Computed values

Cs2V2I3Br3 (space group P-3m1, no. 164), 2 + 2 superlattice
functional: PET-OMat-S+D3(BJ) (machine-learned potential)
remark: not the ground state
volume: 35.2 Å³ per atom

cadmium fluoride, two-dimensional (2D) nanosheet, two layers, parallel, F over F
functional: DFT (LDA)
electron affinity: 5.82 eV